PbCd2ZnSe4 (Cm) by GGA-PBEsol → average volume per atom 28.1 Å3/atom
Ti3Pd3SiGe2 (P-62m, No. 189) by GGA-PBEsol → average volume per atom 14.9 Å3/atom
Nb5W4Al (P4/mmm, No. 123) by PET-MAD-S 1.6 (machine-learned potential) → average volume per atom 17.0 Å3/atom
ZnCo3Te4O12 (P-1, No. 2) by N12 (remark: not the ground state) → average volume per atom 11.6 Å3/atom